formula, symmetry, system, functional, remark, result
SrRuFeO6(11-20) surface, #149, 10.1-Å-thick slab, r²SCAN, -, surface energy σ 0.70 J/m^2
VAl12, #204, "neutral native aluminum interstitial, 52-site supercell, μ_Al at the Al-rich limit", LAK, doubtful: it includes the strain energy of another functional's geometry, formation enthalpy 1.66 eV
MnIr3Al2, #164, "mercury replacing aluminum, on 1 of 12 sublattice sites", r²SCAN, -, a-axis lattice constant 4.273 angstrom; lattice parameter c 5.246 angstrom; mean dopant-site bond length (CN = 8) 2.720 angstrom; volumetric strain based on volume per atom 1.689 %
Ti3SiO, Cmcm, -, SevenNet-l3i5 (machine-learned potential), -, Voigt–Reuss–Hill shear modulus 67.66 GPa; isotropic Young's modulus in the Voigt–Reuss–Hill (VRH) scheme 178.9 GPa; Poisson's ratio (Voigt–Reuss–Hill average) 0.322; longitudinal wave velocity of the polycrystalline aggregate 7.354 km/s; transverse sound velocity vt of the polycrystalline aggregate 3.765 km/s; ΘD (elastic) 533.2 K
Hf5Co2Au, I4/mcm, -, vdW-DF-cx, -, DOS within ~0.4 eV of EF 0.988 states/eV per atom
In5BN3P3, P3m1, "Mg substituting for In (site 4 of 5), 5% Mg", TM, -, DOS within ~0.4 eV of EF 0.080 states/eV per atom
Zr6CoSn2, #189, "neutral zirconium vacancy (14-fold site), 27-atom supercell, referenced to the pure elements", LDA, doubtful: it includes the strain energy of another functional's geometry, formation enthalpy 3.49 eV
Cu2GeO3(010) surface, #9, 5.3-Å-thick slab, PBEsol, -, surface energy σ 0.68 J/m^2
Hf3ZrS2Se6, P3m1, "neutral Se-on-S antisite (site 2 of 2), 36-atom cell, from the pure elements", rVV10, -, formation enthalpy 0.62 eV
Hf3Ti2Ge3, #193, "neutral titanium vacancy, 32-atom supercell, referenced to the pure elements", LDA, doubtful: it includes the strain energy of another functional's geometry, formation enthalpy 2.92 eV
AuCuF6, #14, -, PBEsol, -, Voigt–Reuss–Hill shear modulus 18.93 GPa; isotropic Young's modulus in the Voigt–Reuss–Hill (VRH) scheme 46.27 GPa; Poisson's ratio (Voigt–Reuss–Hill average) 0.222; longitudinal wave velocity of the polycrystalline aggregate 3.113 km/s; transverse sound velocity vt of the polycrystalline aggregate 1.861 km/s; ΘD (elastic) 253.1 K
Y3Ni2AuIn3, #157, -, r²SCAN, -, DOS within ~0.4 eV of EF 0.568 states/eV per atom